{"compound": "ordered Hg0.5Zn0.5S0.5Se0.5 (11-20) surface", "space_group": "R3m", "system": "16.3 Å thick film", "method": "Stillinger-Weber (force field)", "surface energy [J/m²]": 0.79}
{"compound": "wurtzite GaSb (11-20) surface", "space_group": "P63mc", "system": "8.6 Å thick film", "method": "PBEsol", "surface energy [J/m²]": 0.49}
{"compound": "MnP-type NiSi (001) surface", "system": "13.7 Å thick film", "method": "vdW-DF-C09", "remark": "doubtful: it includes the strain energy of another functional's geometry", "surface energy [J/m²]": 2.51}
{"compound": "TiPd2Ag (100) surface", "space_group": "Pmmn", "system": "9.2 Å thick film", "method": "EAM (force field)", "surface energy [J/m²]": 1.32}